Simulation summary

Q: What does GGA-PBEsol give for Ba4Se3Te in I4/mmm (+0.5% uniaxial strain along [110]) (remark: without LO-TO splitting)?
A: The highest phonon wavenumber at q = 0 (without LO–TO splitting) is 132 1/cm.

Task: estimate the MACE-MPA-0+D3(BJ) (machine-learned potential) result for trigonal PdCsO<sub>6</sub>Br in P312, #149 (constrained to the CsPdO<sub>6</sub>I lattice) (remark: without LO-TO splitting).
Answer: highest phonon wavenumber at q = 0 (without LO–TO splitting) 565 1/cm